compound & space group & measured & method & bulk modulus [GPa] \\
\hline
SnPbSi6C4Ge4 & Pm & - & PET-MAD-S 1.6 (machine-learned potential) & 102 \\
CsRbNa$_{2}$Be$_{2}$F$_{8}$ & P3, no. 143 & - & GGA-PBEsol & 26 \\
In$_{10}$Sb$_{3}$PAs$_{6}$ & P1, no. 1 & - & PET-MAD-S 1.6 (machine-learned potential) & 52 \\
Fe$_{6}$CoPtPd$_{2}$Ni$_{2}$ & Cm, no. 8 & - & EAM (force field) & 149 \\
Hf$_{2}$RuNi intermetallic & P4/mmm, no. 123 & - & GGA-PBE & 172 \\
Lu$_{3}$Pt$_{3}$In$_{2}$Sn intermetallic & Amm2, no. 38 & - & PET-OMAD-S (machine-learned potential) & 111 \\
ordered Hf$_{0.5}$Zr$_{0.5}$N & P4/mmm, no. 123 & - & GGA-PBE & 260 \\
silver & - & bulk modulus = 101 GPa & GGA-PBE & 94 \\
Hf$_{2}$ScN$_{3}$ (hafnium scandium nitride) & Immm, no. 71 & - & PET-OMAD-S (machine-learned potential) & 235 \\
Sb$_{2}$AsNF & C2/m, no. 12 & - & PET-MAD-S 1.6 (machine-learned potential) & 23 \\
WSiC$_{2}$ & P6$_{3}$mc, no. 186 & - & PET-OMat-S (machine-learned potential) & 218 \\
Nb$_{3}$AsP$_{2}$ & Cm, no. 8 & - & PET-OMat-S (machine-learned potential) & 175 \\
WGeSi & Cm, no. 8 & - & PET-OMat-S (machine-learned potential) & 189 \\
AuCuSb2 & P-3m1 & - & PET-OMAD-S (machine-learned potential) & 91 \\
Zn2SnSiO6 & R3 & - & GGA-PBEsol & 166 \\
Al8C4S3O & R3m & - & MACE-MPA-0 (machine-learned potential) & 89 \\
Si$_{2}$As$_{3}$PO$_{14}$ & P1, no. 1 & - & MACE-MPA-0 (machine-learned potential) & 123 \\
zirconium germanate & Cmmm, no. 65 & ZrGeO4 (I41/a): bulk modulus = 238 GPa & GGA-PBEsol & 218 \\
Li$_{4}$Cd$_{2}$SnGeS$_{8}$ & Pm, no. 6 & - & GGA-PBEsol & 40 \\
Co2AlFe & P4/mmm & - & PET-OMat-S (machine-learned potential) & 182 \\
Sc$_{4}$PdPt$_{3}$Sb$_{4}$ (scandium palladium platinum antimonide) & P$\bar{4}$3m, no. 215 & - & GGA-PBEsol & 121 \\
TaRuN (tantalum ruthenium nitride) & P4/nmm, no. 129 & - & GGA-PBE & 293 \\
Ge$_{5}$Si$_{7}$ & R3, no. 146 & - & GGA-PBEsol & 84 \\
Na$_{5}$LiCl$_{4}$Br$_{2}$ & C2, no. 5 & - & PET-MAD-S 1.6 (machine-learned potential) & 26 \\
LaBr$_{2}$Cl & Pm, no. 6 & - & GGA-PBEsol & 33 \\
V$_{2}$TaNbO$_{8}$ (vanadium tantalum niobium oxide) & Pm, no. 6 & - & SevenNet-l3i5 (machine-learned potential) & 163 \\
Mo2WC3 & R32 & - & PET-MAD-S 1.6 (machine-learned potential) & 285 \\
Fe$_{2}$CoNiB$_{2}$ (iron cobalt nickel boride) & Cm, no. 8 & - & PET-OMat-S (machine-learned potential) & 238 \\
TaSiC$_{2}$ & P6$_{3}$mc, no. 186 & - & PET-MAD-S 1.6 (machine-learned potential) & 207 \\
ordered PtGe$_{0.25}$Si$_{0.75}$ & Pm, no. 6 & - & MACE-MPA-0 (machine-learned potential) & 182 \\
GaAl$_{2}$PSbAs & P1, no. 1 & - & MACE-MPA-0+D3(BJ) (machine-learned potential) & 78 \\
ordered NiP$_{0.5}$As$_{0.5}$ & C2/m, no. 12 & - & PET-OMat-S (machine-learned potential) & 145 \\